Calculated properties

monoclinic ZrTiS6 (space group Pm, monoclinic) by HSE06+D3 -> average distance d_avg from Zr to the 8 nearest atoms 2.605 Å, average distance d_avg from Ti to the 8 nearest atoms 2.528 Å
triclinic Ru3As7P5 (space group P1, triclinic), uniaxial strain ∥ [010]: +3%, transverse dimensions constant by DFT (PBEsol) (remark: doubtful) -> static k value 27
In3Ga4Sb7 (space group R3m) by HSE06 hybrid DFT -> computed band gap E_g 0.2 eV
Sc2CoIn (space group P4/mmm), -1.5% biaxial strain in the (100) plane, other dimensions held by r2SCAN meta-GGA -> DOS near E_F (about ±0.2 eV) 0.415 states/eV per atom, average Fermi velocity 4.768 10⁵ m/s, spin polarization around the Fermi energy -0.53 %, maximum local spin moment 1.517 μB, total energy per atom referenced to zero strain 5.602 meV atom⁻¹, avg. in-plane stress (+ = tension) -3.304 GPa